Simulation summary

[DFT-PBEsol] Cd5S3SeTe(11-20) slab [R3m], film thickness 6.4 Å: E_vac − E_VBM = 5.64 eV
[PBE+D3(BJ)] MgCd2Cl6 [P-31m], ultrathin sheet, 3 monolayers: E_vac − E_VBM = 7.93 eV
[DFT-PBEsol] plumbous iodide (PbI2), point defect Tl(Pb) in a sheet, 1/12 substitution: E_vac − E_VBM = 5.84 eV
[rev-vdW-DF2] PtS2 [P-3m1], sheet, 5 layers: E_vac − E_VBM = 5.32 eV
[DFT (LDA)] Ga2TeSe [R3m], ultrathin sheet, 2 monolayers (remark: doubtful): E_vac − E_VBM = 4.95 eV
[PBE+D3] InGaS2 [P-3m1], sheet, 3 layers (remark: doubtful): E_vac − E_VBM = 5.74 eV
[DFT (LDA)] low cristobalite (silicon(IV) oxide), (001) surface, film thickness 7.1 Å: E_vac − E_VBM = 8.37 eV; vs measured: SiO2 (amorphous): ionisation energy = 9.4 eV
[PBEsol+D3(BJ)] Cd2Zn3S5(11-20) slab [R3m], film thickness 7.8 Å: E_vac − E_VBM = 6.26 eV